Computed values

CuInZrSe3 in P21/m / optB88-vdW (remark: doubtful: it includes the strain energy of another functional's geometry) / formation energy from the elements -0.86 eV/atom
Ti2Ni2GeSi in R3m, on the lattice of Ti2Pt2GeSi / SevenNet-l3i5 (machine-learned potential) (remark: without LO-TO splitting) / highest Γ-point phonon frequency 238 cm⁻¹
Ba3Sc2S6 in I4/mmm, on the lattice of Ba3Lu2S6 / r²SCAN / lowest Γ-point phonon frequency excluding acoustic modes (imaginary reported as negative) 38.23 cm⁻¹ / ⟨ε∞⟩ 5.041 / n_avg (long-wavelength limit, mean over directions) 2.245
CdHg2S2Se in R3m / PBEsol+D3(BJ) / formation energy from the elements -0.31 eV/atom
ordered Mg0.75Hg0.25S in P-43m / r²SCAN+D4 / formation energy from the elements -1.34 eV/atom
Ge2C in I-4m2 / HSE06 (remark: doubtful) / calculated band gap 0.44 eV
ZrZnGa2 in P4/mmm / r²SCAN / D(E) averaged from about 0.2 eV below to about 0.2 eV above EF 0.235 states/eV per atom / mean carrier speed at the Fermi energy 9.133 10⁵ m/s
ZrIr2Cu in P4/mmm / HSE06 / Debye temperature from elastic wave velocities 362.0 K
MgSe in P42/mnm / PET-OMAD-S (machine-learned potential) / average volume per atom 27.3 Å³ per atom
ordered W0.75Mo0.25C in P-6m2 / LDA (VWN) / calculated band gap 0.00 eV
PdSiS3 in C2/m / LDA / average volume per atom 19.3 Å³ per atom
Ag6AsPS8 in Pm / HSE06 / unit cell dimension a 6.628 Å / b 7.839 Å / c 6.935 Å / mass density 4.653 g/cm^3 / average nearest-neighbor distance 2.280 Å / interaxial angle β in the conventional cell 90.08 deg